Calculated properties

amorphous InGaZnO4 generated with a cooling rate of 3 K/ps, O atom (bonded to 1 Ga and 3 Zn at 1.91 to 2.03 Å), sample 8, generated by quenching, no defect introduced by LAK on r2SCAN geometries (remark: such values missed their lab check; a learned potential made the glass) -> quadrupole coupling C_Q of ¹⁷O 1.99 MHz